Computed values

Q: What does r2SCAN+D3(BJ) give for Sb3InSe2S2Te2 (Cm)?
A: The mean bond length between the In site and its 4 nearest neighbours is 2.716 angstrom.

Task: estimate the r²SCAN result for GaIn3As2BiSb (No. 8).
Answer: mean bond length between the In site and its 4 nearest neighbours 2.754 angstrom

Q: What does r²SCAN give for YCuIn (C2/m)?
A: The mean bond length between the In site and its 4 nearest neighbours is 2.772 angstrom.

Q: What does HSE give for In5P4Sb (No. 8)?
A: The mean bond length between the In site and its 4 nearest neighbours is 2.612 angstrom.